DFT results

According to r2SCAN + T-matrix and Boltzmann transport, a Sn-on-In substitution (SnIn) in bixbyite In₂O₃ (In position of site symmetry S₆, defect charge +1, defect density 1E20/cm³, electron-phonon scattering not included) (remark: this method missed its lab check on dopants that give free carriers; the defect's scattering is probably a little low) has a lattice thermal conductivity at 300 K (with only the defect's force-constant change) of 13.2 W/(m K).
At the HSE06 (partly with r2SCAN force constants) + T-matrix and Boltzmann transport level, a Ga-on-C substitution (GaC) in 4H-SiC (4H phase, 1×10²⁰ cm⁻³ defects on C h sites, charge state -1, without free-carrier scattering, orientationally averaged) (remark: the same calculation in r2SCAN missed its lab check on dopants that give free carriers; the defect's scattering is probably a little low) shows a lattice thermal conductivity at 300 K (with only the defect's force-constant change) of 284 W/(m K).